Q: What does B3LYP-D4/C-PCM with no outer waters give for [Zn(NH₃)₄]2+ in water (tetrahedral geometry, singlet state)?
A: The Zn–NH3 bond length is 2.051 Å.

Task: estimate the RPBE result for a coherent epitaxial W film on Rh(110) (remark: the same calculation in r2SCAN+rVV10 missed its lab check on wetting).
Answer: ΔE per atom for adding monolayer 1 from unstrained bulk metal (< 0 for wetting) 0.43 eV, energy cost per atom of growing monolayer 2 from strain-free bulk metal 0.45 eV, energy cost per atom of growing monolayer 3 from strain-free bulk metal 0.34 eV, excess surface energy of the monolayer-covered substrate over the bare substrate, bulk-metal reference 0.66 J/m², Eb per atom at 1 ML vs. free atoms (positive = bound) 7.22 eV and energy per atom to bury the first monolayer beneath the top substrate layer -1.01 eV

Q: What does r²SCAN+rVV10 give for amorphous InGaZnO₄ with 7.7 HBr nm⁻² adsorbed on the clean surface (periodic surface cell, 1.16 nm² in area) (remark: a rebuilt layer, which a real surface needn't reach; one patch of a glass that a learned potential made)?
A: The mean net atomic charge (Bader) of added Br with 1 Ga neighbours is -0.52 e and the mean length of the Br-Ga bonds formed by added Br with Ga coordination number 1 is 2.287 Å.

Q: What does DFT (r2SCAN) give for an O atom (bonded to 2 In and 1 Ga at 1.82 to 2.12 Å) (the higher in coupling of 2 such) in amorphous 3:2:1 indium-gallium-zinc oxide (defect-free, melt-quenched sample 1) (remark: such values missed their lab check; a learned potential made the glass)?
A: The ¹⁷O quadrupole coupling C_Q (eQV_zz/h) is 5.49 MHz and the EFG asymmetry parameter η is 0.42.

Q: What does optB88-vdW//rev-vdW-DF2 give for RuI3 [Pmmn] (remark: not checked against measurements)?
A: The ΔHf (from solid Ru and I₂ gas) is -0.4 eV/atom.

Task: estimate the harmonic transition-state theory on RPBE//rev-vdW-DF2 result for MoCl₅* dissociation to MoCl₄* + Cl* on NH/Mo(110) with 10.7 NH species/nm² (slab area 1.12 × 10⁻¹⁴ cm² per cell) (remark: the barrier may be too high, as the path starts above the reactants' lowest state; the layer rearranges into a higher form than its reference, and a lower one may exist; may be too fast, as any rise to the separated fragments isn't counted).
Answer: log₁₀ of the reaction probability per gas-surface collision at 300 °C, without blocking by the layer -17.0

Task: estimate the r²SCAN+rVV10 result for MeNHNH2 adsorbed on α-cristobalite SiO2(101) with 4.9 single silanols per nm² (intact molecule, surface coverage 0.61 nm^-2).
Answer: shortest donor-H-to-acceptor distance in O-H···N hydrogen bonds from the surface 1.69 Å and maximum adsorption-induced C–N bond length change 0.010 Å

Task: estimate the transition-state theory on rev-vdW-DF2//r²SCAN+rVV10 result for the reaction O-H* + Ta(NMe2)5 → O-Ta(NMe2)4* + HNMe2 (first ligand exchange) on amorphous HfO₂ with a surface OH concentration of 6.7 per nm² (slab model with a 1.19 nm² lateral cell) (remark: r2SCAN+rVV10 missed its lab check on barriers; a barrierless path may exist; a more strongly bound state lies off this path; one patch of a glass that a learned potential made).
Answer: log10 k (s⁻¹) for barrier crossing from the adsorbed state, 100 °C 9.1, log10 k (s⁻¹) for barrier crossing from the adsorbed state, 200 °C 9.7, log10 k (s⁻¹) for barrier crossing from the adsorbed state, 300 °C 10.1 and log10 k (s⁻¹) for barrier crossing from the adsorbed state, 400 °C 10.3

Task: estimate the HSE06-D3//r²SCAN+rVV10 result for Zr(NMe2)4 adsorbed on Si(110), with one H on each top Si atom (intact molecule, surface coverage 0.80 nm^-2) (remark: not checked against measurements).
Answer: E_slab+ads − E_slab − E_ads,free -0.72 eV

Q: What does HSE06 (relaxed in HSE06) give for V_O defect in amorphous In-Ga-Zn oxide, In/Ga/Zn = 3/1/1 (remark: a learned potential made the glass; not checked against measurements; the RPA puts such levels lower in energy; leaves out sites that trap nothing; some of its traps are shallow in r2SCAN, and may ionise in a larger cell)?
A: The transition energy E(+2/0), standard deviation over sites is 0.33 eV, the SD of the (+2/0) CTL over sites, with any downhill hop taken in both charge states is 0.29 eV and the site-to-site standard deviation of the ε(+2/0) charge-transition level, both charge states at the same site is 0.34 eV.

Q: What does r²SCAN on r²SCAN+rVV10 geometries give for a Si atom (bonded to 2 H and 2 N) of gaseous bis(diethylamino)silane (SiH2(NEt2)2) (in the isolated-molecule limit)?
A: The ground-state Bader charge of Si is 2.87 e and the atoms-in-molecules (AIM) charge on Si with the core vacancy present and its charge counted is 2.47 e.

Q: What does RPBE ΔSCF on r²SCAN+rVV10 geometries give for a C atom (in C5H7O; bonded to 2 C, and to Ta of the surface) of reacted acetylacetone (enol) (split into C5H7O (on Ta) and OH (on Ta)) on bare cubic TaN(100), distorted (coverage 0.65 per nm²) (remark: its lab check passed, but had no case like this; the thin slab distorts; the surface is metastable, as it has a lower form; the slab is probably too thin, so it may be 0.4 eV off; other products may be lower)?
A: The C 1s binding energy (referenced to the Fermi level, calibrated to one measured line) is 282.74 eV.

Task: estimate the r²SCAN+rVV10 result for a supported Cu_6 cluster on Ru(0001) with a quarter-monolayer (2×2) adlayer of hcp-site O (most favorable lying-down configuration) (remark: the slab's magnetism may be an artefact).
Answer: min. d(Cu–Cu), intracluster 2.38 Å, closest contact with a surface O atom 1.97 Å, net Bader charge of the cluster 1.27 e, total Hirshfeld spin moment of the cluster 0.0 Bohr magnetons and cluster adhesion energy referenced to the unrelaxed gas-phase cluster in its supported shape (positive means bound) 10.72 eV

Q: What does transition-state theory on CCSD(T)//PBE0-D3(BJ) give for the gas-phase reaction TeH(OtBu) → Te + tBuOH (remark: not checked against measurements; the products need a change of spin)?
A: The log10[k∞(200 °C)/s⁻¹] is -4.2, the log10[k∞(300 °C)/s⁻¹] is -1.2 and the log10[k∞(400 °C)/s⁻¹] is 1.0.

Task: estimate the r²SCAN+rVV10 result for a short-circuited capacitor of tetragonal P4mm PbTiO₃(001) with TiN(001) electrodes (17 cation planes thick, ending in PbO, rock-salt TiN strained to fit the film, abrupt single-domain model, at the interface that the polarization points toward) (remark: not checked against measurements; the electrode is strained by up to 8.1%).
Answer: height of the first electrode layer above the film's outermost cations 2.82 Å, electrode rumpling (first atomic layer) 0.32 Å, areal charge density σ of the nearer electrode half from Bader analysis -0.38 e/nm², Bader atomic charge averaged over the film's outermost O atoms -1.19 e and maximum O–cation rumpling at the film's termination (positive for O outward) -0.29 Å

Task: estimate the ωB97M(2) with measured sublimation enthalpies result for the reaction Rh(CH2CHCH2)(CO)2(g) + 17/4 O2(g) → Rh(s) + 3 CO2(g) + 2 CO(g) + 5/2 H2O(g) (remark: the same calculation in ωB97M-V missed its lab check).
Answer: ΔH(298 K) of reaction -18.18 eV